According to PBEsol + Landauer transport, Mn at the Σ9 (221)[11̄0] symmetric tilt grain boundary in fcc Cu (occupying Cu lattice sites, 2.61 solutes per nm²) (remark: the same calculation in r2SCAN missed its lab check on pure metals' clean boundaries; the functionals differ widely on the added resistance; what a magnetic solute adds depends strongly on the functional; may not be converged) has a solute contribution to the specific grain boundary resistance of 0.070 fΩ m², an area-specific resistance of 0.316 fΩ m², an average electron reflection coefficient of 26.5 % and a Landauer conductance per unit area of 0.8382 ×10¹⁵ S/m².
At the LAK + Landauer transport level, Cu at the (11-21)[1-100] symmetric tilt grain boundary in hcp Ru (substituting for Ru, 4.77 solute atoms per nm²) (remark: the same calculation in r2SCAN missed its lab check on pure metals' clean boundaries; may not be converged) shows a solute contribution to the specific grain boundary resistance of 0.181 fΩ m², an area-specific resistance of 0.579 fΩ m², an average electron reflection coefficient of 47.7 % and a Landauer conductance per unit area of 0.8237 ×10¹⁵ S/m².
At the PBEsol + Landauer transport level, bcc Mo bicrystal containing interstitial S at an asymmetric Σ75 boundary, (3 4̄ 0)∥(2 1̄1 10), misoriented by 52.2° (MLFF-screened site, rank 13 out of 93 counting from the most stable, areal solute concentration 0.67 atoms/nm²) (remark: the same calculation in r2SCAN missed its lab check on pure metals' clean boundaries) shows a solute contribution to the specific grain boundary resistance of 0.019 fΩ m², an area-specific resistance of 0.925 fΩ m², a mean electron reflectivity seen from the (3 4̄ 0) grain of 53.3 %, a mean electron reflectivity seen from the (2 1̄1 10) grain of 52.6 % and a Landauer conductance per unit area of 0.5723 ×10¹⁵ S/m².
At the LAK + Landauer transport level, the S-doped Σ7 (321)[1̄11] symmetric tilt grain boundary of fcc Rh (occupying Rh lattice sites, 3.7 solutes per nm²) (remark: the same calculation in r2SCAN missed its lab check on pure metals' clean boundaries; the solute changed the boundary's structure; may not be converged) shows a solute contribution to the specific grain boundary resistance of 0.054 fΩ m², an area-specific resistance of 0.549 fΩ m², an average electron reflection coefficient of 56.1 % and a Landauer conductance per unit area of 1.022 ×10¹⁵ S/m².
At the PBEsol + Landauer transport level, Al substituting for Ni at the Σ9 (221)[1-10] symmetric tilt grain boundary in CsCl-type NiAl (1.35 solute atoms per nm²) (remark: the same calculation in r2SCAN missed its lab check on pure metals' clean boundaries; a lower structure may exist; may not be converged) shows a solute contribution to the specific grain boundary resistance of -0.040 fΩ m², an area-specific resistance of 1.03 fΩ m², an average electron reflection coefficient of 52.2 % and a Landauer conductance per unit area of 0.5086 ×10¹⁵ S/m².